Calculated properties

compound	symmetry	case	theory	remark	result	experiment
MnTeF	#156	-	r2SCAN	not the ground state	magnetic moment 1.47 μB per atom	-
CuAu-I ordered InGaAs₂	-	+1% [001] uniaxial strain	PET-OMat-S+D3(BJ) (machine-learned potential)	-	lowest optical phonon at the zone centre (negative if imaginary) 49.21 cm⁻¹; mean lattice thermal conductivity at 300 K 16.52 W/(m K); lattice thermal conductivity across the c axis at 300 K 16.78 W/(m K); lattice thermal conductivity along the c axis at 300 K 15.99 W/(m K); mean lattice thermal conductivity at 300 K with a single isotope of each element 16.59 W/(m K)	unstrained In0.5Ga0.5As (alloy, F-43m): thermal conductivity = 0.05 W/(cm K) (polycrystal, lattice part, minimum of the alloy series)
HP3-silicon(IV) sulfide	-	+1.6% equibiaxial strain in (001)	HSE06	-	calculated band gap 4.33 eV	-
ThOsH₆	#166	-	r2SCAN	-	lowest optical phonon at the zone centre (negative if imaginary) 62.59 cm⁻¹; mean electronic relative permittivity 8.197; long-wavelength refractive index (mean over directions) 2.863; birefringence (extraordinary less ordinary index) 0.091	-